## additional yttrium atom in the amorphous ZrO2 matrix, total cell charge +3, mean over cells of the lowest-energy site
r2SCAN meta-GGA results
remark: this method missed its lab check; a learned potential made the glass
d_NN of Y: 2.20 Å